Al3Cu4PtRu4 (Cm, monoclinic) (biaxial ε_∥ = +1%, (001) plane) was studied in DFT (PBE), where its longest distance from Pt to its first shell of neighbours equals 2.617 Å and its strain normal to the (001) plane equals -1.115 %. Within DFT (PBE), cubic BaTiO3 (Pm-3m) is found to have a Poisson's ratio (Hill average) of 0.230, a longitudinal speed of sound in a polycrystal of 7.172 km/s, a transverse speed of sound in a polycrystal of 4.246 km/s and an elastic Debye temperature of 593.6 K. Measurements on BaTiO3 (P4mm) find a longitudinal speed of sound of 5.64 km/s and a transverse speed of sound of 2.9 km/s. Measurements on BaTiO3 (tetragonal, P4mm) find a Poisson's ratio of 0.332 (polycrystal, 293 K). Within HSE06 hybrid DFT, a two-dimensional structure of Bi2ZnTe4 (using the MnBi2Te4 cell parameters) is found to have an electron affinity of 4.31 eV. A two-dimensional structure of Ga4TeSeS2 (+2% in-plane biaxial strain) was studied in r2SCAN meta-GGA, where its hole mass (harmonic mean over directions) equals 0.241 m_e, its energy relative to the unstrained cell equals 6.646 meV/atom and its mean in-plane stress, positive in tension equals 1.785 N/m. Within MACE-MPA-0 (machine-learned potential), AlCr2SbSe6 (R3, rhombohedral) is found to have a bulk modulus of 43 GPa. LiLaV2O7 (I-4m2) (+2% uniaxial strain along [110]) was studied in r2SCAN meta-GGA (remark: doubtful), where its hole mass (harmonic mean over directions) equals 1.445 m_e. A two-dimensional structure of InTe was studied in HSE06@PBE, where its calculated band gap equals 2.30 eV. Within DFT (PBE), AgCa (Cmcm, orthorhombic) is found to have a density of states within about 0.2 eV of the Fermi level of 0.596 states/eV per atom and a mean Fermi velocity of 5.560 10⁵ m/s. LaH2F (P6/mmm, hexagonal) (-3% uniaxial deformation along [11-20], cell otherwise fixed) was studied in HSE06@PBE, where its calculated smallest direct gap equals 3.209 eV. Within AM05, Al2YLaO6 (I-42m, tetragonal) (remark: doubtful: it includes the strain energy of another functional's geometry) is found to have a formation energy of -3.45 eV/atom. Within AM05, BiCuTe2 (R3m, rhombohedral) is found to have a density of states within about 0.2 eV of the Fermi level of 0.383 states/eV per atom and a mean Fermi velocity of 4.205 10⁵ m/s. TiHfO4 (I-4m2, tetragonal) (+1.5% (110) biaxial strain, out-of-plane dimension fixed) was studied in RPBE (remark: doubtful), where its electron effective mass equals 0.88 m_e. Within r2SCAN meta-GGA, NaLaSn2O6 (Fm-3m) (at 5 GPa) is found to have a calculated band gap of 2.89 eV. Within PBE+D3(BJ), gray selenium (Se) ([1-100], [0001] shear strain component = +2.25%) (remark: without LO-TO splitting) is found to have a highest zone-center phonon of 204 cm-1. Measurements on unstrained Se (trigonal, P3121) find a highest zone-centre phonon of 238 cm⁻¹ (A1 mode, Raman). Bi2Te (P-3m1, trigonal) (biaxial ε_∥ = +0.75%, (0001) plane) was studied in DFT (PBE), where its lattice constant a equals 4.470 Å, its lattice constant c equals 24.74 Å, its density equals 8.463 g/cm³, its mean distance to the nearest neighbour equals 3.144 Å, its shortest distance from Bi to its first shell of neighbours equals 3.098 Å and its longest distance from Bi to its first shell of neighbours equals 3.482 Å. Within HSE06@PBE, NaH6TeO6F (R3, rhombohedral) (uniaxial strain ∥ [0001]: -1.6%) is found to have a calculated band gap of 5.50 eV. Within SevenNet-l3i5 (machine-learned potential), Mg2ZrGeO6 (R3) (remark: without LO-TO splitting) is found to have a highest zone-center phonon of 643 cm-1. Al2InAsSb2 (Cm, monoclinic) was studied in MACE-MPA-0 (machine-learned potential), where its formation energy equals -0.21 eV/atom. Mg3CdS4 (P3m1, trigonal) was studied in DFT (PBEsol), where its density equals 2.823 g/cm³, its mean distance to the nearest neighbour equals 2.454 Å, its lattice constant a equals 4.034 Å, its lattice constant c equals 26.17 Å and its mean distance from the Mg site to its 4 nearest neighbours equals 2.453 Å. Ru3Co3Ni (R3m) (-1.5% uniaxial strain along [0001]) was studied in DFT (PBEsol), where its volume equals 11.7 Å³/atom. Within DFT (PBE), a sheet of W2TaS5Se (remark: doubtful) is found to have a work function of 5.44 eV. Within DFT (PBEsol), Rh2Th (P63/mmc, hexagonal) (at p = 3 GPa) (remark: without LO-TO splitting) is found to have a highest zone-center phonon of 162 cm-1. Within PET-OMAD-S (machine-learned potential), AlGaIn4N6 (Cm, monoclinic) is found to have a volume of 13.9 Å³/atom. Hg2AgN (P4/mmm, tetragonal) was studied in SevenNet-0 (machine-learned potential) (remark: without LO-TO splitting), where its highest zone-center phonon equals 490 cm-1.